First-principles data

Calculations on half-Heusler YPtSb(110) covered by cubic CaO(100), lattice match 2 with r2SCAN+rVV10 with HSE06 band edges yield a valence band offset E_v(CaO) − E_v(YPtSb) of -3.66 eV and a conduction band offset E_c(CaO) − E_c(YPtSb) of 1.01 eV.

With r2SCAN+rVV10 with HSE06 band edges, we obtain for tetragonal CuInS₂(110) covered by rhombohedral RbLaO₂(101̄4) a valence band offset E_v(RbLaO₂) − E_v(CuInS₂) of -0.530 eV and a conduction band offset E_c(RbLaO₂) − E_c(CuInS₂) of 3.03 eV.

With r2SCAN+rVV10 with HSE06 band edges, we obtain for Pnma CaSnO3(010) on P-43m Cu3TaS4(100), fit 2 a valence band offset E_v(CaSnO₃) − E_v(Cu₃TaS₄) of -0.685 eV and a conduction band offset E_c(CaSnO₃) − E_c(Cu₃TaS₄) of 0.676 eV.

With r2SCAN+rVV10 with HSE06 band edges, we obtain for tetragonal ZrO₂(001) covered by zinc-blende BeTe(100) a valence band offset E_v(BeTe) − E_v(ZrO₂) of 4.46 eV and a conduction band offset E_c(BeTe) − E_c(ZrO₂) of 1.15 eV.

With r2SCAN+rVV10 with HSE06 band edges, we obtain for Fm-3m PbS(110) on I-42d CuGaTe2(110) a valence band offset E_v(PbS) − E_v(CuGaTe₂) of -0.300 eV and a conduction band offset E_c(PbS) − E_c(CuGaTe₂) of -1.06 eV.

Calculations on cubic Si(100) covered by tetragonal AgTcO₄(001) with r2SCAN+rVV10 with HSE06 band edges yield a valence band offset E_v(AgTcO₄) − E_v(Si) of -2.01 eV and a conduction band offset E_c(AgTcO₄) − E_c(Si) of -0.613 eV.

Calculations on monoclinic Ga₂O₃(100) covered by tetragonal CsN₃(112) with r2SCAN+rVV10 with HSE06 band edges yield a valence band offset E_v(CsN₃) − E_v(Ga₂O₃) of 0.638 eV and a conduction band offset E_c(CsN₃) − E_c(Ga₂O₃) of 1.87 eV.

With r2SCAN+rVV10 with HSE06 band edges, we obtain for cubic BaSnO₃(110) covered by monoclinic Pb₂O₃(101̄) a valence band offset E_v(Pb₂O₃) − E_v(BaSnO₃) of 0.677 eV and a conduction band offset E_c(Pb₂O₃) − E_c(BaSnO₃) of 0.0806 eV.

With r2SCAN+rVV10 with HSE06 band edges, we obtain for P-3m1 CaMg2As2(0001) on F-43m BN(100) a valence band offset E_v(CaMg₂As₂) − E_v(BN) of 0.882 eV and a conduction band offset E_c(CaMg₂As₂) − E_c(BN) of -3.07 eV.

Calculations on cubic InAs(100) covered by orthorhombic MoO₃(100) with r2SCAN+rVV10 with HSE06 band edges yield a valence band offset E_v(MoO₃) − E_v(InAs) of -2.69 eV and a conduction band offset E_c(MoO₃) − E_c(InAs) of 0.223 eV.

With r2SCAN+rVV10 with HSE06 band edges, we obtain for cubic Ge(100) covered by rhombohedral KLaS₂(101̄4) a valence band offset E_v(KLaS₂) − E_v(Ge) of -2.63 eV and a conduction band offset E_c(KLaS₂) − E_c(Ge) of 0.142 eV.

Calculations on cubic Si(111) covered by fluorite CaF₂(111) with r2SCAN+rVV10 with HSE06 band edges yield a valence band offset E_v(CaF₂) − E_v(Si) of -4.23 eV and a conduction band offset E_c(CaF₂) − E_c(Si) of 4.14 eV. Experiment gives the interface of CaF2 with Si a conduction band offset of 2.8 eV (in size, (111) face, average value, photoemission).

Calculations on rock-salt MgO(100) covered by hexagonal MoTe₂(0001) with r2SCAN+rVV10 with HSE06 band edges yield a valence band offset E_v(MoTe₂) − E_v(MgO) of 1.22 eV and a conduction band offset E_c(MoTe₂) − E_c(MgO) of -4.26 eV.

With r2SCAN+rVV10 with HSE06 band edges, we obtain for tetragonal LaOBr(001) covered by tetragonal InGaP₂(100) [zincblende (110)] a valence band offset E_v(InGaP₂) − E_v(LaOBr) of 2.42 eV and a conduction band offset E_c(InGaP₂) − E_c(LaOBr) of -0.825 eV.

With r2SCAN+rVV10 with HSE06 band edges, we obtain for fergusonite GdNbO₄(010) covered by rhombohedral GeSb₂Te₄(0001) (remark: 4f levels left out) a valence band offset E_v(GeSb₂Te₄) − E_v(GdNbO₄) of 3.40 eV and a conduction band offset E_c(GeSb₂Te₄) − E_c(GdNbO₄) of -1.56 eV.

Calculations on cubic ScPtSb(110) covered by tetragonal Ga₂AsP(112) [zincblende (110)] with r2SCAN+rVV10 with HSE06 band edges yield a valence band offset E_v(Ga₂AsP) − E_v(ScPtSb) of -0.932 eV and a conduction band offset E_c(Ga₂AsP) − E_c(ScPtSb) of 0.0508 eV.

Calculations on rock-salt LiF(100) covered by cubic NaF(100) with r2SCAN+rVV10 with HSE06 band edges yield a valence band offset E_v(NaF) − E_v(LiF) of 0.632 eV and a conduction band offset E_c(NaF) − E_c(LiF) of -2.38 eV.

Calculations on β-K₂SO₄(100) covered by hexagonal MoS₂(0001) with r2SCAN+rVV10 with HSE06 band edges yield a valence band offset E_v(MoS₂) − E_v(K₂SO₄) of 0.534 eV and a conduction band offset E_c(MoS₂) − E_c(K₂SO₄) of -5.60 eV.

With r2SCAN+rVV10 with HSE06 band edges, we obtain for monoclinic As₂Se₃(010) covered by hexagonal SrAs(101̄0) a valence band offset E_v(SrAs) − E_v(As₂Se₃) of 0.635 eV and a conduction band offset E_c(SrAs) − E_c(As₂Se₃) of -0.758 eV.

Calculations on cubic SrS(100) covered by orthorhombic Ba₂PdF₆(100) with r2SCAN+rVV10 with HSE06 band edges yield a valence band offset E_v(Ba₂PdF₆) − E_v(SrS) of -1.68 eV and a conduction band offset E_c(Ba₂PdF₆) − E_c(SrS) of -1.07 eV.

With r2SCAN+rVV10 with HSE06 band edges, we obtain for tetragonal BaSe₃(001) covered by tetragonal CaO₂(001) a valence band offset E_v(CaO₂) − E_v(BaSe₃) of 0.116 eV and a conduction band offset E_c(CaO₂) − E_c(BaSe₃) of 3.37 eV.

With r2SCAN+rVV10 with HSE06 band edges, we obtain for R-3m NaTlO2(10-14) on R3m BaTiO3(11-20) a valence band offset E_v(NaTlO₂) − E_v(BaTiO₃) of -0.403 eV and a conduction band offset E_c(NaTlO₂) − E_c(BaTiO₃) of -2.24 eV.

With r2SCAN+rVV10 with HSE06 band edges, we obtain for InSe(0001) [P6̄m2] covered by SnSe(010) [Cmcm] a valence band offset E_v(SnSe) − E_v(InSe) of 1.21 eV and a conduction band offset E_c(SnSe) − E_c(InSe) of 0.602 eV.

With r2SCAN+rVV10 with HSE06 band edges, we obtain for tetragonal BaTiO₃(210) covered by rhombohedral RbHoS₂(101̄4) (remark: 4f levels left out) a valence band offset E_v(RbHoS₂) − E_v(BaTiO₃) of 0.927 eV and a conduction band offset E_c(RbHoS₂) − E_c(BaTiO₃) of 0.798 eV.